Relaxed structures from a DFT study of AlH2(acac) adsorbed on Al/Cu-terminated η2-CuAl(001) (axes b < c < a)

They can include metastable forms and reference structures, such as a clean host or a free molecule. Learned potentials proposed many of the starting structures, and made any amorphous part.

A slab (Al61C5Cu55H9O2), relaxed in rev-vdW-DF2 with the first 80 atoms held:
132
Lattice="11.861 0 0 -5.7262 10.3872 0 0 0 30" pbc="T T F"
Al 3.222 1.439 6
Cu 5.719 1.651 6.026
Al -0.295 3.516 6
Cu 2.202 3.728 6.026
Al 8.048 5.594 6
Cu -1.315 5.806 6.026
Al 4.531 7.671 6
Cu 7.028 7.883 6.026
Al 1.013 9.749 6
Cu 3.511 9.961 6.026
Al 8.217 1.863 6.053
Al 4.699 3.94 6.053
Al 1.182 6.018 6.053
Al -2.335 8.095 6.053
Al 6.008 10.173 6.053
Cu 1.074 1.818 7.314
Cu 9.417 3.895 7.314
Cu 5.9 5.973 7.314
Cu 2.382 8.05 7.314
Cu -1.135 10.128 7.314
Cu 10.333 1.429 7.399
Cu 6.815 3.507 7.399
Cu 3.298 5.584 7.399
Cu -0.219 7.662 7.399
Cu -3.737 9.739 7.399
Al 5.745 1.694 8.638
Al 2.228 3.772 8.638
Al -1.29 5.849 8.638
Al 7.054 7.926 8.638
Al 3.536 10.004 8.638
Al 2.954 0.985 8.86
Al -0.563 3.063 8.86
Al 7.78 5.14 8.86
Al 4.263 7.217 8.86
Al 0.745 9.295 8.86
Al 0.163 0.276 9.083
Al 8.507 2.353 9.083
Al 4.989 4.431 9.083
Al 1.472 6.508 9.083
Al -2.046 8.586 9.083
Cu 7.436 0.541 10.321
Cu 3.919 2.618 10.321
Cu 0.401 4.696 10.321
Cu -3.116 6.773 10.321
Cu 5.227 8.851 10.321
Cu 4.834 0.152 10.406
Cu 1.317 2.229 10.406
Cu -2.201 4.307 10.406
Cu 6.143 6.384 10.406
Cu 2.625 8.462 10.406
Al 9.552 0.107 11.668
Cu 0.189 0.319 11.694
Al 2.686 0.531 11.72
Al 6.035 2.185 11.668
Cu 8.532 2.397 11.694
Al -0.832 2.608 11.72
Al 2.517 4.262 11.668
Cu 5.015 4.474 11.694
Al 7.512 4.686 11.72
Al -1 6.34 11.668
Cu 1.497 6.551 11.694
Al 3.995 6.763 11.72
Al -4.518 8.417 11.668
Cu -2.02 8.629 11.694
Al 0.477 8.841 11.72
Cu 7.404 0.486 12.982
Cu 3.886 2.564 12.982
Cu 0.369 4.641 12.982
Cu -3.148 6.718 12.982
Cu 5.195 8.796 12.982
Cu 4.802 0.097 13.067
Cu 1.284 2.175 13.067
Cu -2.233 4.252 13.067
Cu 6.111 6.33 13.067
Cu 2.593 8.407 13.067
Al 0.214 0.362 14.305
Al 8.557 2.44 14.305
Al 5.04 4.517 14.305
Al 1.523 6.595 14.305
Al -1.995 8.672 14.305
Al 5.79 1.764 14.521
Al 7.094 8 14.52
Al 3.585 10.087 14.514
Al 2.249 3.829 14.562
Al -1.25 5.896 14.562
Al 3.004 1.005 14.73
Al -0.539 3.103 14.741
Al 7.773 5.194 14.729
Al 0.778 9.34 14.749
Al 4.287 7.269 14.751
Cu 10.256 1.3 16.065
Cu 6.739 3.362 16.066
Cu 3.183 5.465 16.078
Cu -0.269 7.504 16.078
Cu -3.827 9.603 16.066
Cu 7.698 0.985 16.181
Cu 4.174 3.045 16.151
Cu 0.661 5.137 16.194
Cu -2.866 7.203 16.151
Cu 5.489 9.293 16.18
Al 0.601 1.027 17.145
Al 8.952 3.1 17.144
Al 5.384 5.133 17.116
Al -1.622 9.271 17.115
Cu 3.061 1.109 17.229
Cu 7.835 5.294 17.229
Cu 0.831 9.438 17.246
Al 3.268 9.549 17.214
Al 5.513 1.3 17.297
Cu -0.465 3.23 17.251
Cu 4.345 7.362 17.251
Al 6.819 7.533 17.297
Al 2.091 3.363 17.448
Al -1.583 5.532 17.449
Al 1.84 7.133 17.442
H 2.137 4.018 19.003
Al 0.459 4.791 18.979
H -1.034 5.888 19.004
O 1.419 6.441 19.241
H 1.802 9.007 19.936
H 3.338 8.147 20.011
C 1.635 6.95 20.47
C 2.355 8.239 20.515
O 0.197 4.359 20.707
H 2.498 8.585 21.545
C 1.208 6.31 21.63
C 0.53 5.088 21.735
H 1.438 6.825 22.562
H -0.958 4.403 23.099
C 0.136 4.527 23.063
H 0.571 3.523 23.183
H 0.455 5.164 23.895

A slab (Al61C5Cu55H9O2), relaxed in rev-vdW-DF2 with the first 80 atoms held:
132
Lattice="11.861 0 0 -5.7262 10.3872 0 0 0 30" pbc="T T F"
Al 3.222 1.439 6
Cu 5.719 1.651 6.026
Al -0.295 3.516 6
Cu 2.202 3.728 6.026
Al 8.048 5.594 6
Cu -1.315 5.806 6.026
Al 4.531 7.671 6
Cu 7.028 7.883 6.026
Al 1.013 9.749 6
Cu 3.511 9.961 6.026
Al 8.217 1.863 6.053
Al 4.699 3.94 6.053
Al 1.182 6.018 6.053
Al -2.335 8.095 6.053
Al 6.008 10.173 6.053
Cu 1.074 1.818 7.314
Cu 9.417 3.895 7.314
Cu 5.9 5.973 7.314
Cu 2.382 8.05 7.314
Cu -1.135 10.128 7.314
Cu 10.333 1.429 7.399
Cu 6.815 3.507 7.399
Cu 3.298 5.584 7.399
Cu -0.219 7.662 7.399
Cu -3.737 9.739 7.399
Al 5.745 1.694 8.638
Al 2.228 3.772 8.638
Al -1.29 5.849 8.638
Al 7.054 7.926 8.638
Al 3.536 10.004 8.638
Al 2.954 0.985 8.86
Al -0.563 3.063 8.86
Al 7.78 5.14 8.86
Al 4.263 7.217 8.86
Al 0.745 9.295 8.86
Al 0.163 0.276 9.083
Al 8.507 2.353 9.083
Al 4.989 4.431 9.083
Al 1.472 6.508 9.083
Al -2.046 8.586 9.083
Cu 7.436 0.541 10.321
Cu 3.919 2.618 10.321
Cu 0.401 4.696 10.321
Cu -3.116 6.773 10.321
Cu 5.227 8.851 10.321
Cu 4.834 0.152 10.406
Cu 1.317 2.229 10.406
Cu -2.201 4.307 10.406
Cu 6.143 6.384 10.406
Cu 2.625 8.462 10.406
Al 9.552 0.107 11.668
Cu 0.189 0.319 11.694
Al 2.686 0.531 11.72
Al 6.035 2.185 11.668
Cu 8.532 2.397 11.694
Al -0.832 2.608 11.72
Al 2.517 4.262 11.668
Cu 5.015 4.474 11.694
Al 7.512 4.686 11.72
Al -1 6.34 11.668
Cu 1.497 6.551 11.694
Al 3.995 6.763 11.72
Al -4.518 8.417 11.668
Cu -2.02 8.629 11.694
Al 0.477 8.841 11.72
Cu 7.404 0.486 12.982
Cu 3.886 2.564 12.982
Cu 0.369 4.641 12.982
Cu -3.148 6.718 12.982
Cu 5.195 8.796 12.982
Cu 4.802 0.097 13.067
Cu 1.284 2.175 13.067
Cu -2.233 4.252 13.067
Cu 6.111 6.33 13.067
Cu 2.593 8.407 13.067
Al 0.214 0.362 14.305
Al 8.557 2.44 14.305
Al 5.04 4.517 14.305
Al 1.523 6.595 14.305
Al -1.995 8.672 14.305
Al 2.285 3.818 14.525
Al -1.254 5.947 14.514
Al 7.097 8.008 14.526
Al 3.564 10.074 14.521
Al 5.764 1.718 14.584
Al -0.579 3.095 14.703
Al 7.804 5.183 14.734
Al 4.29 7.268 14.712
Al 2.969 1.035 14.763
Al 0.797 9.301 14.768
Cu 6.707 3.374 16.045
Cu 0.623 5.081 16.03
Cu 3.243 5.454 15.967
Cu 10.228 1.271 16.059
Cu 4.166 3.038 16.142
Cu -0.253 7.479 16.142
Cu -3.807 9.616 16.085
Cu 7.656 0.935 16.195
Cu -2.846 7.228 16.171
Cu 5.479 9.291 16.167
Al 0.582 1.008 17.131
Al 8.873 3.033 17.125
Al -1.592 9.359 17.127
Cu -0.542 3.202 17.178
Cu 7.87 5.287 17.212
Cu 4.348 7.323 17.18
Al 6.791 7.487 17.234
Cu 3.035 1.216 17.315
Al 1.915 3.463 17.341
Al -1.514 5.45 17.26
Cu 0.849 9.349 17.302
Al 3.247 9.486 17.253
Al 5.357 5.038 17.35
Al 5.58 1.347 17.555
Al 1.85 6.807 17.592
H 5.623 2.073 19.049
O 2.382 4.151 18.951
O 4.983 4.536 19.126
Al 3.906 3.001 19.252
C 2.142 5.562 19.342
H 0.052 5.172 19.78
C 4.625 5.639 19.938
C 3.356 6.099 19.994
H 6.627 6.403 20.082
C 0.946 5.57 20.287
H 0.723 6.597 20.617
H 3.193 6.967 20.639
H 3.758 2.431 20.724
C 5.774 6.15 20.736
H 1.137 4.946 21.178
H 5.491 7.039 21.314
H 6.129 5.369 21.429

A slab (Al61C5Cu55H9O2), relaxed in rev-vdW-DF2 with the first 80 atoms held:
132
Lattice="11.861 0 0 -5.7262 10.3872 0 0 0 30" pbc="T T F"
Al 3.222 1.439 6
Cu 5.719 1.651 6.026
Al -0.295 3.516 6
Cu 2.202 3.728 6.026
Al 8.048 5.594 6
Cu -1.315 5.806 6.026
Al 4.531 7.671 6
Cu 7.028 7.883 6.026
Al 1.013 9.749 6
Cu 3.511 9.961 6.026
Al 8.217 1.863 6.053
Al 4.699 3.94 6.053
Al 1.182 6.018 6.053
Al -2.335 8.095 6.053
Al 6.008 10.173 6.053
Cu 1.074 1.818 7.314
Cu 9.417 3.895 7.314
Cu 5.9 5.973 7.314
Cu 2.382 8.05 7.314
Cu -1.135 10.128 7.314
Cu 10.333 1.429 7.399
Cu 6.815 3.507 7.399
Cu 3.298 5.584 7.399
Cu -0.219 7.662 7.399
Cu -3.737 9.739 7.399
Al 5.745 1.694 8.638
Al 2.228 3.772 8.638
Al -1.29 5.849 8.638
Al 7.054 7.926 8.638
Al 3.536 10.004 8.638
Al 2.954 0.985 8.86
Al -0.563 3.063 8.86
Al 7.78 5.14 8.86
Al 4.263 7.217 8.86
Al 0.745 9.295 8.86
Al 0.163 0.276 9.083
Al 8.507 2.353 9.083
Al 4.989 4.431 9.083
Al 1.472 6.508 9.083
Al -2.046 8.586 9.083
Cu 7.436 0.541 10.321
Cu 3.919 2.618 10.321
Cu 0.401 4.696 10.321
Cu -3.116 6.773 10.321
Cu 5.227 8.851 10.321
Cu 4.834 0.152 10.406
Cu 1.317 2.229 10.406
Cu -2.201 4.307 10.406
Cu 6.143 6.384 10.406
Cu 2.625 8.462 10.406
Al 9.552 0.107 11.668
Cu 0.189 0.319 11.694
Al 2.686 0.531 11.72
Al 6.035 2.185 11.668
Cu 8.532 2.397 11.694
Al -0.832 2.608 11.72
Al 2.517 4.262 11.668
Cu 5.015 4.474 11.694
Al 7.512 4.686 11.72
Al -1 6.34 11.668
Cu 1.497 6.551 11.694
Al 3.995 6.763 11.72
Al -4.518 8.417 11.668
Cu -2.02 8.629 11.694
Al 0.477 8.841 11.72
Cu 7.404 0.486 12.982
Cu 3.886 2.564 12.982
Cu 0.369 4.641 12.982
Cu -3.148 6.718 12.982
Cu 5.195 8.796 12.982
Cu 4.802 0.097 13.067
Cu 1.284 2.175 13.067
Cu -2.233 4.252 13.067
Cu 6.111 6.33 13.067
Cu 2.593 8.407 13.067
Al 0.214 0.362 14.305
Al 8.557 2.44 14.305
Al 5.04 4.517 14.305
Al 1.523 6.595 14.305
Al -1.995 8.672 14.305
Al 5.788 1.762 14.533
Al 2.303 3.839 14.526
Al -1.285 5.916 14.548
Al 7.098 7.995 14.52
Al 3.577 10.069 14.528
Al 3 1.023 14.737
Al 0.778 9.334 14.713
Al -0.541 3.1 14.768
Al 7.803 5.222 14.777
Al 4.285 7.259 14.76
Cu -0.271 7.524 16.016
Cu -3.811 9.591 16.044
Cu 10.249 1.284 16.055
Cu 6.736 3.393 16.057
Cu 0.64 5.067 16.058
Cu 3.16 5.47 16.123
Cu 7.707 1.006 16.175
Cu 4.173 3.085 16.195
Cu -2.808 7.216 16.234
Cu 5.481 9.28 16.177
Al 0.621 1.006 17.064
Al 8.952 3.137 17.055
Al 5.43 5.171 17.093
Al -1.607 9.315 17.073
Cu 3.049 1.153 17.226
Cu 0.828 9.483 17.17
Al 5.518 1.335 17.304
Cu -0.487 3.19 17.3
Cu 7.963 5.322 17.302
Cu 4.319 7.36 17.264
Al 6.827 7.539 17.296
Al 3.26 9.549 17.258
Al 2.058 3.456 17.445
Al 1.728 7.114 17.479
Al -1.301 5.65 17.552
H -0.757 2.925 18.914
O -0.264 5.711 19.183
O 1.879 3.888 19.289
C 0.88 6.684 19.357
H -0.543 8.306 19.571
H 4.511 3.93 19.843
Al 0.115 4.045 19.813
C 2.603 4.884 19.982
C 2.065 6.116 20.063
C 0.304 7.864 20.119
H 1.061 8.653 20.247
C 3.858 4.392 20.606
H 2.631 6.851 20.643
H 4.406 5.212 21.088
H -0.057 7.553 21.115
H 3.647 3.611 21.355
H -0.069 3.793 21.363

A slab (Al61C5Cu55H9O2), relaxed in rev-vdW-DF2 with the first 80 atoms held:
132
Lattice="11.861 0 0 -5.7262 10.3872 0 0 0 30" pbc="T T F"
Al 3.222 1.439 6
Cu 5.719 1.651 6.026
Al -0.295 3.516 6
Cu 2.202 3.728 6.026
Al 8.048 5.594 6
Cu -1.315 5.806 6.026
Al 4.531 7.671 6
Cu 7.028 7.883 6.026
Al 1.013 9.749 6
Cu 3.511 9.961 6.026
Al 8.217 1.863 6.053
Al 4.699 3.94 6.053
Al 1.182 6.018 6.053
Al -2.335 8.095 6.053
Al 6.008 10.173 6.053
Cu 1.074 1.818 7.314
Cu 9.417 3.895 7.314
Cu 5.9 5.973 7.314
Cu 2.382 8.05 7.314
Cu -1.135 10.128 7.314
Cu 10.333 1.429 7.399
Cu 6.815 3.507 7.399
Cu 3.298 5.584 7.399
Cu -0.219 7.662 7.399
Cu -3.737 9.739 7.399
Al 5.745 1.694 8.638
Al 2.228 3.772 8.638
Al -1.29 5.849 8.638
Al 7.054 7.926 8.638
Al 3.536 10.004 8.638
Al 2.954 0.985 8.86
Al -0.563 3.063 8.86
Al 7.78 5.14 8.86
Al 4.263 7.217 8.86
Al 0.745 9.295 8.86
Al 0.163 0.276 9.083
Al 8.507 2.353 9.083
Al 4.989 4.431 9.083
Al 1.472 6.508 9.083
Al -2.046 8.586 9.083
Cu 7.436 0.541 10.321
Cu 3.919 2.618 10.321
Cu 0.401 4.696 10.321
Cu -3.116 6.773 10.321
Cu 5.227 8.851 10.321
Cu 4.834 0.152 10.406
Cu 1.317 2.229 10.406
Cu -2.201 4.307 10.406
Cu 6.143 6.384 10.406
Cu 2.625 8.462 10.406
Al 9.552 0.107 11.668
Cu 0.189 0.319 11.694
Al 2.686 0.531 11.72
Al 6.035 2.185 11.668
Cu 8.532 2.397 11.694
Al -0.832 2.608 11.72
Al 2.517 4.262 11.668
Cu 5.015 4.474 11.694
Al 7.512 4.686 11.72
Al -1 6.34 11.668
Cu 1.497 6.551 11.694
Al 3.995 6.763 11.72
Al -4.518 8.417 11.668
Cu -2.02 8.629 11.694
Al 0.477 8.841 11.72
Cu 7.404 0.486 12.982
Cu 3.886 2.564 12.982
Cu 0.369 4.641 12.982
Cu -3.148 6.718 12.982
Cu 5.195 8.796 12.982
Cu 4.802 0.097 13.067
Cu 1.284 2.175 13.067
Cu -2.233 4.252 13.067
Cu 6.111 6.33 13.067
Cu 2.593 8.407 13.067
Al 0.214 0.362 14.305
Al 8.557 2.44 14.305
Al 5.04 4.517 14.305
Al 1.523 6.595 14.305
Al -1.995 8.672 14.305
Al 2.259 3.865 14.521
Al -1.248 5.923 14.528
Al 7.101 8.001 14.504
Al 3.567 10.084 14.516
Al 5.768 1.679 14.598
Al 2.946 0.998 14.684
Al -0.562 3.103 14.729
Al 7.809 5.2 14.712
Al 4.296 7.267 14.819
Al 0.812 9.33 14.775
Cu 4.121 3.011 15.999
Cu 6.763 3.365 15.966
Cu 10.24 1.268 16.066
Cu 0.652 5.101 16.113
Cu -0.287 7.537 16.087
Cu -3.827 9.584 16.056
Cu 7.653 1.006 16.249
Cu 3.208 5.443 16.15
Cu -2.821 7.222 16.151
Cu 5.461 9.252 16.184
Al 0.583 0.978 17.112
Al 8.925 3.058 17.104
Al -1.603 9.379 17.11
Cu 3.034 1.146 17.151
Cu -0.489 3.197 17.215
Al 5.515 4.987 17.212
Cu 7.949 5.288 17.184
Al 6.841 7.477 17.229
Al 3.236 9.53 17.243
Al -1.467 5.469 17.311
Cu 0.788 9.528 17.312
Al 1.978 3.375 17.387
Al 1.742 7.145 17.41
Cu 4.385 7.309 17.417
Al 5.51 1.672 17.639
Al 3.385 5.454 18.802
O 4.965 4.409 18.888
H 1.863 6.418 18.99
H 4.218 6.915 19.132
O 2.375 3.951 19.171
C 5.247 3.02 19.33
H 7.346 3.482 19.635
C 2.797 2.897 20.02
C 4.08 2.488 20.062
H 0.847 2.014 20.163
C 6.491 3.085 20.207
H 6.759 2.079 20.568
H 4.293 1.649 20.731
C 1.669 2.344 20.822
H 6.333 3.744 21.079
H 2 1.493 21.43
H 1.249 3.118 21.486

A slab (Al61C5Cu55H9O2), relaxed in rev-vdW-DF2 with the first 80 atoms held:
132
Lattice="11.861 0 0 -5.7262 10.3872 0 0 0 30" pbc="T T F"
Al 3.222 1.439 6
Cu 5.719 1.651 6.026
Al -0.295 3.516 6
Cu 2.202 3.728 6.026
Al 8.048 5.594 6
Cu -1.315 5.806 6.026
Al 4.531 7.671 6
Cu 7.028 7.883 6.026
Al 1.013 9.749 6
Cu 3.511 9.961 6.026
Al 8.217 1.863 6.053
Al 4.699 3.94 6.053
Al 1.182 6.018 6.053
Al -2.335 8.095 6.053
Al 6.008 10.173 6.053
Cu 1.074 1.818 7.314
Cu 9.417 3.895 7.314
Cu 5.9 5.973 7.314
Cu 2.382 8.05 7.314
Cu -1.135 10.128 7.314
Cu 10.333 1.429 7.399
Cu 6.815 3.507 7.399
Cu 3.298 5.584 7.399
Cu -0.219 7.662 7.399
Cu -3.737 9.739 7.399
Al 5.745 1.694 8.638
Al 2.228 3.772 8.638
Al -1.29 5.849 8.638
Al 7.054 7.926 8.638
Al 3.536 10.004 8.638
Al 2.954 0.985 8.86
Al -0.563 3.063 8.86
Al 7.78 5.14 8.86
Al 4.263 7.217 8.86
Al 0.745 9.295 8.86
Al 0.163 0.276 9.083
Al 8.507 2.353 9.083
Al 4.989 4.431 9.083
Al 1.472 6.508 9.083
Al -2.046 8.586 9.083
Cu 7.436 0.541 10.321
Cu 3.919 2.618 10.321
Cu 0.401 4.696 10.321
Cu -3.116 6.773 10.321
Cu 5.227 8.851 10.321
Cu 4.834 0.152 10.406
Cu 1.317 2.229 10.406
Cu -2.201 4.307 10.406
Cu 6.143 6.384 10.406
Cu 2.625 8.462 10.406
Al 9.552 0.107 11.668
Cu 0.189 0.319 11.694
Al 2.686 0.531 11.72
Al 6.035 2.185 11.668
Cu 8.532 2.397 11.694
Al -0.832 2.608 11.72
Al 2.517 4.262 11.668
Cu 5.015 4.474 11.694
Al 7.512 4.686 11.72
Al -1 6.34 11.668
Cu 1.497 6.551 11.694
Al 3.995 6.763 11.72
Al -4.518 8.417 11.668
Cu -2.02 8.629 11.694
Al 0.477 8.841 11.72
Cu 7.404 0.486 12.982
Cu 3.886 2.564 12.982
Cu 0.369 4.641 12.982
Cu -3.148 6.718 12.982
Cu 5.195 8.796 12.982
Cu 4.802 0.097 13.067
Cu 1.284 2.175 13.067
Cu -2.233 4.252 13.067
Cu 6.111 6.33 13.067
Cu 2.593 8.407 13.067
Al 0.214 0.362 14.305
Al 8.557 2.44 14.305
Al 5.04 4.517 14.305
Al 1.523 6.595 14.305
Al -1.995 8.672 14.305
Al 5.796 1.765 14.513
Al 2.254 3.83 14.547
Al -1.251 5.897 14.547
Al 7.085 8.002 14.521
Al 3.579 10.072 14.548
Al 3 1.008 14.731
Al 7.77 5.19 14.726
Al 0.774 9.345 14.745
Al -0.527 3.106 14.769
Al 4.292 7.267 14.753
Cu -0.274 7.504 16.045
Cu 10.262 1.31 16.089
Cu 4.176 3.039 16.137
Cu 6.744 3.353 16.068
Cu 3.189 5.457 16.068
Cu -2.881 7.205 16.127
Cu -3.833 9.604 16.068
Cu 7.714 0.975 16.196
Cu 0.662 5.111 16.173
Cu 5.476 9.298 16.196
Al 0.602 1.034 17.144
Al 5.396 5.148 17.073
Al -1.626 9.256 17.112
Cu 3.065 1.107 17.231
Al 8.957 3.103 17.155
Cu 7.836 5.295 17.226
Cu 0.831 9.42 17.24
Al 5.512 1.274 17.26
Cu -0.443 3.265 17.317
Cu 4.33 7.358 17.256
Al 6.818 7.537 17.3
Al 3.271 9.556 17.296
Al 2.106 3.368 17.429
Al -1.591 5.548 17.408
Al 1.819 7.111 17.415
H -1.034 6.057 18.928
Al 0.418 5.006 19.034
H 1.332 6.486 18.982
O 2.102 4.032 19.229
H 4.782 4.284 19.548
H 4.308 2.592 19.711
C 4.242 3.579 20.213
C 2.831 3.986 20.356
O 0.051 4.811 20.797
H 4.756 3.541 21.18
C 2.239 4.271 21.581
C 0.89 4.607 21.774
H 2.869 4.181 22.464
C 0.314 4.756 23.145
H -0.529 4.058 23.267
H -0.097 5.771 23.266
H 1.056 4.568 23.93
